compound; space group; case; method; remark; result
amorphous oxide of In and Ga in the atomic ratio 1:5; -; Ga atom (bonded to 4 O at 1.81 to 1.95 Å), defect-free quenched configuration #8; LAK on r²SCAN geometries; "such values missed their lab check; a learned potential made the glass"; C_Q (e²qQ/h) of ⁷¹Ga 19.4 MHz
vapor-phase exchange reaction of Si(OCH3)4 with SiH3N(CH3)2 yielding Si(N(CH3)2)(OCH3)3 and SiH3OCH3; -; -; transition-state theory with Eckart tunneling on ωB97M-V//ωB97X-D3(BJ); not checked against measurements; "log10 of the per-collision reaction probability at 100 °C in the high-pressure limit -13.9; log10 of the per-collision reaction probability at 200 °C in the high-pressure limit -12.6; log10 of the per-collision reaction probability at 300 °C in the high-pressure limit -11.8; log10 of the per-collision reaction probability at 400 °C in the high-pressure limit -11.1"
MgCl2(10-14); -; reaction Mg* + 2 Cl* + PF3(g) → Mg vacancy + MgCl2(PF3)(g) at a top Mg atom (originally bonded to 5 Cl), 1.56 nm² cell; RPBE//r²SCAN+rVV10; not checked against measurements; overall reaction energy per removed atom 1.90 eV
amorphous oxide of Ga and Zn in the atomic ratio 5:1; -; O atom (bonded to 3 Ga at 1.83 to 1.95 Å) (the 3rd highest in coupling of 3 such), defect-free quenched configuration #4; LAK on r²SCAN geometries; "such values missed their lab check; a learned potential made the glass"; C_Q (e²qQ/h) of ¹⁷O 3.70 MHz
aqueous-phase [Pd(C3H2O4)(OH)(H2O)]−; -; "square planar, singlet, ligand bound by 2 carboxyl O; ligand, in any protonation state: malonate"; ωB97M-V/SMD//B3LYP-D4 with no outer waters; -; "minimum Wiberg bond order between Pd and a carboxyl O of the ligand 0.31; greatest Wiberg BO of any Pd–O(carboxy) bond 0.38; Wiberg bond order of the Pd–hydroxide bond 0.48; Pd–O(water) Wiberg bond order 0.25"
β-N4Si3; P6_3/m; Ir interstitial defect, charge 0, spin 1/2, about C1 symmetry, nucleus: Ir with 3 N at 2.23 to 2.43 Å and 1 Si at 2.34 Å, part of the defect and with the most spin; HSE06; "transition-metal guests' couplings missed their lab check; much of the isotropic part may be the PAW potential's error; the PAW potential made test molecules' isotropic parts too large; the orbital term is left out, and may be large; the isotropic part lacks core polarization; in a test radical the isotropic part was over 25% off the all-electron value"; ¹⁹³Ir isotropic hyperfine parameter a 114 MHz
monoclinic HfO2; -; Nb at the Hf position complexed with an O interstitial, charge 0, spin 1/2, about C1 symmetry, nucleus: Hf with 8 O at 2.06 to 2.34 Å, 2.11 Å from the atom with the most spin; DD-PBE0 on HSE06 geometries; "this charge is never the stable one; the isotropic part lacks core polarization"; "¹⁷⁷Hf Fermi contact hyperfine interaction -26.2 MHz; axial part (A∥ − A_iso)/2 of the ¹⁷⁷Hf hyperfine tensor -0.60 MHz"
Al3InP4; P-43m; Rh at the Al position, alloy with ordered site occupancies; r²SCAN; -; "Rh–P nearest-neighbour bond length for charge +2 2.28 Å; off-center displacement of Rh (charge state +2) 0.01 Å; Rh–P nearest-neighbour bond length for charge +1 2.31 Å; off-center displacement of Rh (charge state +1) 0.02 Å"
a-In-Ga-Zn-O (In:Ga:Zn = 1:4:1) containing an O_i defect; -; at a site where it rests at charge 0 as a peroxide ion, with O bonded to Ga at 2.06 Å, In at 2.26 Å, Zn at 2.29 Å, and O bonded to Ga at 1.97 Å, In at 2.17 Å, Fermi level at the conduction band minimum, against ½O2; HSE06; "a learned potential made the glass; not checked against measurements, and a related check on crystals missed; one site in one model"; E^f (q = -2) -1.25 eV
amorphous Ga-Zn oxide (Ga:Zn = 2:1); -; "O atom (bonded to 3 Ga; 3.55 Å from the defect) at interstitial H (charge -1; as H on metal; nearest metals Ga at 1.6 Å, Ga at 2.5 Å, Ga at 2.9 Å, Ga at 3.0 Å and Ga at 3.2 Å)"; LAK on r²SCAN geometries; "such values missed their lab check; a learned potential made the glass; usually not the lowest form at this charge"; C_Q (e²qQ/h) of ¹⁷O 5.70 MHz
clean Ir(111); -; ordered monolayer of the amine C18H39N (R-NH2 → RNH2*, R = octadecyl); optB88-vdW on rev-vdW-DF2 geometries; "not checked against measurements; a thicker slab probably binds a little more strongly; a small difference, which magnifies errors"; "grafting energy per additional molecule between grafting densities of 3.93 and 4.49 nm⁻² (negative = favourable) -2.1 eV; grafting energy per additional molecule between grafting densities of 4.49 and 5.24 nm⁻² (negative = favourable) -1.7 eV"
O vacancy plus Cl close to the interface between Al2O3 and the cation-terminated (001) face of In0.5Ga0.5As; -; distance into In0.5Ga0.5As from interface 1: 0.1 Å (upper cation-terminated (001) face of In0.5Ga0.5As, Al2O3 overlayer); HSE06; "one site in one model; one charge is only metastable; includes a wider rearrangement of the stack; its depth differs with its charge; this method missed its lab check"; "trap energy E_T − E_V for the +1/0 transition, with respect to the In0.5Ga0.5As valence band 1.20 eV; trap energy E_T − E_V for the +1/-1 transition, with respect to the In0.5Ga0.5As valence band 0.65 eV"
bare a-Al2O3; -; Ti atom (bonded to 4 Cl, and to 2 O of the surface) of intact adsorbed TiCl4, 0.90 nm⁻² coverage; HSE06 ΔSCF on r²SCAN+rVV10 geometries; "not checked against measurements; one small patch, and a learned potential made the glass; at best metastable, as a reacted form is lower; less sure, as electrons probably drifted into a level that the hole pulls down; less sure for a transition metal in a compound"; ΔBE(Ti 2p3/2) vs. gas-phase TiCl4 (reference Ti bonded to 4 Cl) -0.67 eV
PtAl2; Fm-3m; fluorite-type structure, in biaxial tension in (110), equal strains in the plane, free along its normal; r²SCAN; -; lowest vibrational frequency of a small supercell biaxially strained by 3% (rigid translations removed, imaginary shown as negative) 1.10 THz
V_O centre in the near-interface region of the SiO2/4H-SiC(1-100) system; -; site in the amorphous SiO2 film, 2.0 Å off interface 1, CN = 2 (Si); HSE06; one site in one model; "total spin moment in charge state 0 0.00 Bohr magnetons; shortest Si–Si internuclear distance across the vacancy with defect charge q = 0 2.48 Å"
Ir adatom at a close-packed V(110) step; -; -; r²SCAN+rVV10; this method missed its lab check on barriers; "downhill hopping barrier across the step, from the upper edge 1.971 eV; step-down diffusion barrier via atomic exchange, relative to the upper-edge site 0.318 eV"
the reaction Ni(CH2CHCH2)(Cp)* + O* → Ni(CH2CHCH2)* + cyclo[CH(O)CHCHCHCH]* on Ni(111); -; -; harmonic transition-state theory on r²SCAN+rVV10//rev-vdW-DF2; "the same calculation in rev-vdW-DF2 missed its lab check on barriers; its magnetic state may differ from rev-vdW-DF2's; the path may rise further; a lower minimum lies just before the saddle; only an estimate, as no saddle converged"; "log10 of the forward rate constant in site⁻¹ s⁻¹ at 200 °C and unit coverages 9.3; log10 of the forward rate constant in site⁻¹ s⁻¹ at 300 °C and unit coverages 9.8; log10 of the forward rate constant in site⁻¹ s⁻¹ at 400 °C and unit coverages 10.2"
amorphous SiO_x (x = 1.75) in a supercell of composition Si40O70; -; reaction Si-Si + HCl → Si-Cl + H-Si of one molecule with one Si-Si bond, at one 2.35 Å bond picked for a low transition state, with the attacked Si bonded to 3 O and 1 Si, and the leaving Si to 3 O and 1 Si at angles of 105°, 112° and 116° to the bond, with the molecule beside it, before it reacts; r²SCAN+rVV10; the glass is a bond-switching model; "Si(attacked)–Si(leaving) distance 2.35 Å; Si–Cl_mol distance at the attacked Si 4.06 Å; interatomic distance between the reacting molecule's Cl and the migrating H 1.29 Å; r(leaving Si···transferred H) 5.39 Å"
amorphous In-Zn oxide (In:Zn = 5:1); -; "O atom (bonded to 3 In; to 4 In without the defect; 2.88 Å from the defect) at an O vacancy holding one H (charge -1; as H on metal; the missing O was bonded to 4 In; nearest metals In at 1.7 Å, In at 2.4 Å, In at 2.4 Å, In at 2.8 Å and Zn at 3.4 Å)"; LAK on r²SCAN geometries; "such values missed their lab check; a learned potential made the glass; metals trap two of the electrons, and in HSE06 such forms are almost never as stable as charge +1; the sign means little, as η is near 1"; C_Q (e²qQ/h) of ¹⁷O -4.12 MHz
NbSi2; P6_222; P interstitial migration, kick-out path with P replacing lattice Si, fastest axis [001], PH3 and H2 partial pressures of 1 bar each, dilute limit, compound formation neglected; RPBE + harmonic transition-state theory on rescaled r²SCAN geometries and vibrations; "not checked against measurements; one saddle of the network is mostly a move of host atoms, with an assumed prefactor"; "log₁₀ of the permeability Φ (atoms m⁻¹ s⁻¹) at 100 °C -28.4; log₁₀ of the permeability Φ (atoms m⁻¹ s⁻¹) at 400 °C -5.8; log₁₀ of the permeability Φ (atoms m⁻¹ s⁻¹) at 800 °C 4.9"
a Ga vacancy near the interface of pseudomorphic Al0.25Ga0.75N on GaN(0001); -; 1.6 Å into the Al0.25Ga0.75N from interface 1, the Ga face, (0001), of GaN against Al0.25Ga0.75N, at a site bonded to 4 N; HSE06; "one site in one model; a metastable level; a broken-symmetry spin state; this method missed its lab check"; "trap energy E_T − E_V for the +1/0 transition, with respect to the GaN valence band 0.68 eV; energy from the +1/0 defect transition level up to the GaN CBM 2.53 eV; trap energy E_T − E_V for the +1/0 transition, with respect to the Al0.25Ga0.75N valence band 0.88 eV; energy from the +1/0 defect transition level up to the Al0.25Ga0.75N CBM 2.83 eV"
SiH3 adsorbed on Si-terminated PtSi(011) (axes b < a < c) precovered with 3.8 CH3 per nm²; -; lateral cell area: 1.58 nm²; rev-vdW-DF2; -; "minimum Si-Si bond length between adsorbate and surface 2.35 Å; Si–H bond distance in the adsorbate 1.50 Å"
an extra S atom in amorphous Ta2N; -; mean over cells, without zero-point energy; r²SCAN; "not checked against measurements; a most stable site has a host atom moved to another place, and a lower one may have been missed; a learned potential made the glass"; E_sol (most stable site, per atom, vs. triplet S2 gas) -2.85 eV
alpha-quartz O2Si; -; O vacancy defect complexed with a H interstitial defect, spin magnetic moments of 1 and 0 μB in charge states 0 and -1, respectively, metastable in charge state 0; HISS; "one charge is never the lowest (negative U); one vibration describes it poorly; such values missed their lab check"; "Huang–Rhys factor for lattice relaxation after the charge-state change -1 → 0, evaluated in charge state 0 72; effective harmonic phonon energy of the q = 0 potential energy curve in the 0/-1 configuration coordinate diagram 30 meV; Huang–Rhys factor for lattice relaxation after the charge-state change 0 → -1, evaluated in charge state -1 68; effective harmonic phonon energy of the q = -1 potential energy curve in the 0/-1 configuration coordinate diagram 38 meV; luminescence band width at 0 K for capture of a hole by the defect with charge -1 0.55 eV"
unpassivated (110) face of rutile-structured TiO2; -; ordered monolayer of the thiol C6H5F9S (R-SH → RS* + H*, R = 1H,1H,2H,2H-perfluorohexyl, H* on a surface anion), 3.49 molecules per square nanometre, with 2 in the computational cell; r²SCAN+rVV10 on rev-vdW-DF2 geometries; "this kind of calculation missed its lab check; sensitive to the slab's thickness; such changes were mostly too negative; protons moved, so the layer isn't quite the equation's product"; coating-induced vacuum level shift without band bending 0.16 eV
the reaction Al(CH3)3* → Al(CH3)2* + CH3* on Mo(321) precovered with 3.6 N(CH3)2 per nm²; -; 1.11 nm² cell; r²SCAN+rVV10//rev-vdW-DF2; "the same calculation in rev-vdW-DF2 missed its lab check on clean surfaces' barriers; the layer rearranges into a higher form than its reference, and a lower one may exist; an adsorbed state may be short-lived; it may split as it lands"; barrier height from the adsorbed reactant to the transition state 0.06 eV
amorphous In-Ga-Zn oxide (In:Ga:Zn = 5:1:3); -; "In atom (with a share of the trapped electrons; neighbours O at 2.20, 2.22, 2.23 and 2.25 Å; nearest metal In at 2.91 Å; 1.82 Å from the defect) at an O vacancy with one H 2.5 Å away (charge -1; as H on metal; the missing O was bonded to 2 In, 1 Ga and 1 Zn; the metals nearest to the vacant site are In at 1.8 Å, In at 1.9 Å, In at 2.7 Å, In at 3.3 Å and Ga at 3.6 Å)"; r²SCAN; "not checked against measurements; a learned potential made the glass; it may ionize in a larger cell; metals trap two of the electrons, and in HSE06 such forms are almost never as stable as charge +1; without the cell's charged background, about 0.2 eV higher per unit of positive charge; with the core hole its sign may differ"; "In 1s BE shift (initial state only) vs. mean In BE of the defect-free film 0.34 eV; initial-state chemical shift of the In 1s XPS binding energy from the same atom's defect-free value 0.29 eV"
hydroxylated hexagonal La2O3(0001), with 10.0 OH per nm²; -; reaction O-H* + HfCp(NMe2)3 → O-Hf(C5H5)(NMe2)2* + HNMe2 (first ligand exchange), lateral cell size 1.20 nm²; r²SCAN+rVV10; not checked against measurements; "reaction energy from separated reactants to separated products -1.68 eV; ΔE_rxn (separated reactants → separated products, best site found) -2.00 eV; energy change on going from infinitely separated reactants to surface-bound products, before any desorb -1.95 eV; energy cost of releasing the product molecule from the surface into the gas phase 0.28 eV"
clean Ru(0001); -; "band of the antisymmetric deformation of CH3 bonded to N (mixed with the umbrella of CH3 bonded to N; the higher in wavenumber of 2 such; 15 modes per cell) at the reacting site after the step Ti(NMe2)4 → Ti(NMe2)3* + NMe2*, A_cell = 1.0 nm²"; r²SCAN+rVV10; "not checked against measurements; the product may have lower forms"; IR band intensity per simulation cell (electric field along the surface normal) 11 km/mol
Al3Ti; I4/mmm; free-standing 0.91 nm thick (112) film, D022 structure, 4 atomic layers; r²SCAN; "this method missed its lab check on elements' work functions; magnetic here, unlike the bulk, perhaps spuriously"; work function 4.18 eV
SiCl3–Cl bond-breaking step SiCl4* → SiCl3* + Cl* on Si-terminated CoSi2(111) with 6.3 CH2CHCH2 nm⁻² preadsorbed; -; lateral cell area: 1.12 nm²; rev-vdW-DF2; "this method missed its lab check on clean surfaces' barriers; the surface itself rearranges; the barrier may be too high, as the path starts above the reactants' lowest state; the layer rearranges into a higher form than its reference, and a lower one may exist; the search may have missed a lower arrangement of the layer; the barrier may be too low, as DFT didn't follow the whole path"; barrier height from the adsorbed reactant to the transition state 2.40 eV
amorphous InGaZnO4 with a surface OH density of 6.9 nm⁻²; -; "band of the Si-H stretch of SiH2 bonded to N and O (the lower in wavenumber of 2 such; one mode per cell) at the reacting site before the step O-H* + O-SiH2(NHtBu)* → (O)2SiH2* + tBuNH2 (earlier: SiH2(NHtBu)2 binds at O-H and loses NHtBu as tBuNH2), A_cell = 1.2 nm²"; rev-vdW-DF2; "not checked against measurements; one small patch, and a learned potential made the glass"; IR band intensity per simulation cell (electric field along the surface normal) 26 km/mol